At the HSE06 ΔSCF on r2SCAN+rVV10 geometries level, a C atom (in C3H8ClOSi; bonded to 2 H and 2 C) of the adsorbed product of the step O-Si(nPr)Cl2* + H2O → O-Si(nPr)Cl(OH)* + HCl (earlier: Si(nPr)Cl3 binds at O-H and loses Cl as HCl) on (101) face of alpha-cristobalite SiO$_2$ carrying 4.9 hydroxyls per square nanometre as single silanols (coverage = 0.61/nm2) (remark: not checked against measurements; the product may have lower forms) shows a core-level C 1s binding-energy shift (relative to C bonded to 2 H and 2 C in gaseous Si(nPr)Cl3) of -0.72 eV. At the HSE06 ΔSCF on r2SCAN+rVV10 geometries level, a C atom (bonded to 3 H and Al; C-Al 1.95 Å) of intact adsorbed AlMe2Cl on amorphous HfO2 with 6.7 OH per nm² (coverage 0.84 per nm²) (remark: not checked against measurements; one small patch, and a learned potential made the glass) shows a C 1s XPS chemical shift vs. gas-phase Al(CH3)2Cl (its C bonded to 3 H and Al) of -2.45 eV.